rhombohedral Al₂O₃(011̄2)/RbO(011) heterojunction, lattice match 2 | r²SCAN+rVV10 with HSE06 band edges | valence band offset ΔE_v (positive if lower in the substrate) -4.96 eV | conduction band offset ΔE_c (positive if lower in the substrate) -0.259 eV
Ba₄Ta₂O₉(0001)/CaMg₂N₂(0001) heterojunction | r²SCAN+rVV10 with HSE06 band edges | valence band offset ΔE_v (positive if lower in the substrate) -3.22 eV | conduction band offset ΔE_c (positive if lower in the substrate) -0.931 eV
LiI(100)/Li₃N(101̄0) heterojunction | r²SCAN+rVV10 with HSE06 band edges | valence band offset ΔE_v (positive if lower in the substrate) -2.99 eV | conduction band offset ΔE_c (positive if lower in the substrate) -0.0290 eV
Pm-3m BaSnO3(100) on Pm-3m BaZrO3(100) | r²SCAN+rVV10 with HSE06 band edges | valence band offset ΔE_v (positive if lower in the substrate) -0.253 eV | conduction band offset ΔE_c (positive if lower in the substrate) -2.35 eV
MgBr₂(0001)/Al₅C₃N(0001) heterojunction | r²SCAN+rVV10 with HSE06 band edges | valence band offset ΔE_v (positive if lower in the substrate) -3.22 eV | conduction band offset ΔE_c (positive if lower in the substrate) -0.0656 eV
P-3m1 MgCl2(0001) on F-43m CdTe(111)A, fit 3 | r²SCAN+rVV10 with HSE06 band edges | valence band offset ΔE_v (positive if lower in the substrate) -4.07 eV | conduction band offset ΔE_c (positive if lower in the substrate) 1.64 eV
RbF(100)/Bi₂GeO₅(110) heterojunction, lattice match 2 | r²SCAN+rVV10 with HSE06 band edges | valence band offset ΔE_v (positive if lower in the substrate) -1.78 eV | conduction band offset ΔE_c (positive if lower in the substrate) 2.43 eV
CsF(100)/cubic SrZrO₃(100) heterojunction | r²SCAN+rVV10 with HSE06 band edges | valence band offset ΔE_v (positive if lower in the substrate) -2.51 eV | conduction band offset ΔE_c (positive if lower in the substrate) -0.0175 eV
CdO(100)/SnO₂(100) heterojunction, lattice match 3 | r²SCAN+rVV10 with HSE06 band edges | valence band offset ΔE_v (positive if lower in the substrate) 1.49 eV | conduction band offset ΔE_c (positive if lower in the substrate) -0.485 eV
P-3m1 MgBr2(0001) on F-43m AlAs(110) | r²SCAN+rVV10 with HSE06 band edges | valence band offset ΔE_v (positive if lower in the substrate) -2.16 eV | conduction band offset ΔE_c (positive if lower in the substrate) 1.32 eV
RbF(100)/hexagonal MoS₂(0001) heterojunction | r²SCAN+rVV10 with HSE06 band edges | valence band offset ΔE_v (positive if lower in the substrate) -1.87 eV | conduction band offset ΔE_c (positive if lower in the substrate) 4.43 eV
GaAs(110)/Ca₂SnO₄(010) heterojunction, lattice match 2 | r²SCAN+rVV10 with HSE06 band edges | valence band offset ΔE_v (positive if lower in the substrate) 2.60 eV | conduction band offset ΔE_c (positive if lower in the substrate) -0.566 eV
Li₃P(101̄0)/SiO₂(100) [P4₃2₁2] heterojunction | r²SCAN+rVV10 with HSE06 band edges | valence band offset ΔE_v (positive if lower in the substrate) 4.39 eV | conduction band offset ΔE_c (positive if lower in the substrate) -1.92 eV
InP(110)/SnSe(100) [Pnma] heterojunction | r²SCAN+rVV10 with HSE06 band edges | valence band offset ΔE_v (positive if lower in the substrate) -0.220 eV | conduction band offset ΔE_c (positive if lower in the substrate) 0.179 eV
K₂O(111)/Sm₂O₂Se(011̄1) heterojunction, lattice match 2 | r²SCAN+rVV10 with HSE06 band edges (remark: 4f levels left out) | valence band offset ΔE_v (positive if lower in the substrate) 0.744 eV | conduction band offset ΔE_c (positive if lower in the substrate) 0.988 eV
Li₃Sb(110)/BeSe(110) heterojunction | r²SCAN+rVV10 with HSE06 band edges | valence band offset ΔE_v (positive if lower in the substrate) 1.86 eV | conduction band offset ΔE_c (positive if lower in the substrate) -0.445 eV
BaS(100)/Mg₂Si(110) heterojunction | r²SCAN+rVV10 with HSE06 band edges | valence band offset ΔE_v (positive if lower in the substrate) -2.45 eV | conduction band offset ΔE_c (positive if lower in the substrate) 0.0777 eV
Lu₂O₃(100)/PtS(101) heterojunction | r²SCAN+rVV10 with HSE06 band edges | valence band offset ΔE_v (positive if lower in the substrate) -2.10 eV | conduction band offset ΔE_c (positive if lower in the substrate) 2.05 eV
PbF₂(110)/GaAs(110) heterojunction | r²SCAN+rVV10 with HSE06 band edges | valence band offset ΔE_v (positive if lower in the substrate) -3.35 eV | conduction band offset ΔE_c (positive if lower in the substrate) 0.776 eV
AgCl(100)/MnSe(100) heterojunction | r²SCAN+rVV10 with HSE06 band edges | valence band offset ΔE_v (positive if lower in the substrate) -1.63 eV | conduction band offset ΔE_c (positive if lower in the substrate) -1.47 eV
F-43m ZnS(100) on I-42m Cu2ZnGeS4(001) | r²SCAN+rVV10 with HSE06 band edges | valence band offset ΔE_v (positive if lower in the substrate) -0.0977 eV | conduction band offset ΔE_c (positive if lower in the substrate) 1.64 eV
Sr₃Ti₂O₇(001)/Cu₂HgSiTe₄(001) heterojunction | r²SCAN+rVV10 with HSE06 band edges | valence band offset ΔE_v (positive if lower in the substrate) -1.89 eV | conduction band offset ΔE_c (positive if lower in the substrate) 0.865 eV
Fm-3m BaF2(111) on I-42d CuPN2(100) | r²SCAN+rVV10 with HSE06 band edges | valence band offset ΔE_v (positive if lower in the substrate) -3.61 eV | conduction band offset ΔE_c (positive if lower in the substrate) 1.94 eV
cubic ZnS(110)/SrCO₃(001) heterojunction, lattice match 2 | r²SCAN+rVV10 with HSE06 band edges | valence band offset ΔE_v (positive if lower in the substrate) 1.50 eV | conduction band offset ΔE_c (positive if lower in the substrate) -1.50 eV
CaF₂(110)/YTaO₄(001) heterojunction, lattice match 2 | r²SCAN+rVV10 with HSE06 band edges | valence band offset ΔE_v (positive if lower in the substrate) -2.71 eV | conduction band offset ΔE_c (positive if lower in the substrate) 1.15 eV
Ga₄GeO₈(201̄)/CaPtF₆(112̄0) heterojunction | r²SCAN+rVV10 with HSE06 band edges | valence band offset ΔE_v (positive if lower in the substrate) 0.706 eV | conduction band offset ΔE_c (positive if lower in the substrate) 0.308 eV
BaSiO₃(001)/ZnSe(100) heterojunction | r²SCAN+rVV10 with HSE06 band edges | valence band offset ΔE_v (positive if lower in the substrate) -2.70 eV | conduction band offset ΔE_c (positive if lower in the substrate) 1.41 eV
MgBr₂(0001)/InI(111) heterojunction | r²SCAN+rVV10 with HSE06 band edges | valence band offset ΔE_v (positive if lower in the substrate) -3.11 eV | conduction band offset ΔE_c (positive if lower in the substrate) 0.930 eV
Li₃PO₄(110)/ZnSiN₂(100) heterojunction, lattice match 4 | r²SCAN+rVV10 with HSE06 band edges | valence band offset ΔE_v (positive if lower in the substrate) -2.08 eV | conduction band offset ΔE_c (positive if lower in the substrate) 1.00 eV
MgBr₂(0001)/Bi₂Te₂Se(0001) heterojunction | r²SCAN+rVV10 with HSE06 band edges | valence band offset ΔE_v (positive if lower in the substrate) -2.49 eV | conduction band offset ΔE_c (positive if lower in the substrate) 2.67 eV
Fddd RuGa2(001) on P-3m1 CaCd2Sb2(0001) | r²SCAN+rVV10 with HSE06 band edges | valence band offset ΔE_v (positive if lower in the substrate) 0.564 eV | conduction band offset ΔE_c (positive if lower in the substrate) 0.574 eV
PbS(100)/GaP(110) heterojunction | r²SCAN+rVV10 with HSE06 band edges | valence band offset ΔE_v (positive if lower in the substrate) 0.677 eV | conduction band offset ΔE_c (positive if lower in the substrate) -1.09 eV